Compound  System  Functional  Remark  max. O-O bond length (adsorbate) [angstrom]
O3 on acac-precovered Rh(211) (1.7 acac/nm²)  1.78 nm² cell, acac: acetylacetonate  rev-vdW-DF2  an adsorbed state may be short-lived; only a state on top of the layer, and a chemisorbed one may have been missed; it may split as it lands  1.31